{"formula": "Cu2WO5", "sg": "C2/m, No. 12", "case": "S-for-O substitution (S_O) (4-fold site), site fraction 1/20", "xc": "HSE06 hybrid DFT", "substitution energy [eV]": 1.55}
{"formula": "CdZn7O8", "sg": "P3m1, No. 156", "case": "neutral Zn vacancy (V_Zn) (site 3 of 7), cell size N_atoms = 48", "xc": "r²SCAN+D4", "remark": "doubtful", "net spin magnetisation per cell [μ_B]": 1.997}
{"formula": "CaCo2As2", "sg": "I4/mmm, No. 139", "case": "neutral Co vacancy (V_Co), 25-atom cell, chemical potentials of the pure elements", "xc": "r2SCAN meta-GGA", "defect formation energy [eV]": 0.24}
{"formula": "Cr2AlC", "sg": "R-3m", "xc": "HSE12s", "calculated band gap [eV]": 0.00, "expt.": "Cr2AlC (MAX phase): band gap 0 eV (metallic, no gap)"}
{"formula": "Cu4GaP10", "sg": "R3m, No. 160", "case": "neutral interstitial Cu (Cu_i), 30-atom cell, chemical potentials of the pure elements", "xc": "r2SCAN meta-GGA", "defect formation energy [eV]": 0.09}
{"formula": "Ta2Nb2CrC5", "sg": "R-3m, No. 166", "xc": "GGA-PBEsol", "average DOS within approximately ±0.4 eV of the Fermi level [states/eV per atom]": 0.417, "spin polarization near E_F [%]": 21.04, "maximum local spin moment [μ_B]": 1.601}
{"formula": "ZrTiPt2Pd4", "sg": "P4/mmm", "xc": "r2SCAN meta-GGA", "enthalpy of mixing ΔH_mix from the P4/mmm end members ZrPtPd2 and TiPtPd2 [meV per atom]": 5.039}
{"formula": "Sr4SbTe3", "sg": "Pm-3m, No. 221", "case": "Sn-for-Sb substitution (Sn_Sb), site fraction 1/4", "xc": "GGA-PBEsol", "substitution energy [eV]": 1.01}
{"formula": "Cu2Al3", "sg": "P-3m1, No. 164", "case": "(11-20)-oriented surface, 6.1 Å thick film", "xc": "r²SCAN+D4", "E_surf [J/m^2]": 1.30}
{"formula": "ZrTaIr6", "sg": "P4/mmm, No. 123", "xc": "rev-vdW-DF2", "average DOS within approximately ±0.4 eV of the Fermi level [states/eV per atom]": 0.564}
{"formula": "4H hexagonal elemental silver", "case": "substitutional Sn atom (Sn_Ag) (site 1 of 2), site fraction 1/36", "xc": "mBEEF", "remark": "doubtful", "average DOS within approximately ±0.4 eV of the Fermi level [states/eV per atom]": 0.251}
{"formula": "Ir3Rh5", "sg": "P4/mmm, No. 123", "case": "(110)-oriented surface, 9.5 Å thick film", "xc": "r2SCAN meta-GGA", "remark": "doubtful", "average DOS within approximately ±0.2 eV of the Fermi level [states/eV per atom]": 1.298}
{"formula": "IrRhPd", "sg": "P-3m1, No. 164", "xc": "HSE03", "calculated band gap [eV]": 0.00}
{"formula": "La3YO6", "sg": "P-6m2, No. 187", "case": "neutral O vacancy (V_O), 30-atom cell, chemical potentials of the pure elements", "xc": "r²SCAN+D3(BJ)", "remark": "doubtful: it includes the strain energy of another functional's geometry", "defect formation energy [eV]": 6.22}
{"formula": "LaZn2In", "sg": "Pmma", "xc": "r2SCAN meta-GGA", "a-axis length [angstrom]": 5.372, "b [angstrom]": 4.276, "lattice parameter c [angstrom]": 7.764, "mass per unit volume [g cm⁻³]": 7.160, "mean NN distance [angstrom]": 2.804, "mean bond length at the In site for 4-fold coordination [angstrom]": 2.902}
{"formula": "AlB2-type YB2", "sg": "P6/mmm", "case": "Bi substituting for Y, 1 in 8", "xc": "r2SCAN meta-GGA", "a-axis length [angstrom]": 3.268, "lattice parameter c [angstrom]": 3.951, "avg. dopant–NN distance (12 neighbors) [angstrom]": 2.809, "volume change per atom [%]": 0.307}